Computed values

crystal; symmetry; case; theory; remark; lowest principal value of the elastic dipole (positive if it expands the crystal) (charge +1, Fermi level at the valence band top) [eV]; middle principal value of the elastic dipole (positive if it expands the crystal) (charge +1, Fermi level at the valence band top) [eV]; highest principal value of the elastic dipole (positive if it expands the crystal) (charge +1, Fermi level at the valence band top) [eV]
β-Si3N4; P6_3/m, #176; C–O defect pair (C_{N}–O_{i}), global-minimum configuration found for each charge state; DD-r2SCAN; not checked against measurements; 7.9; 23.7; 31.1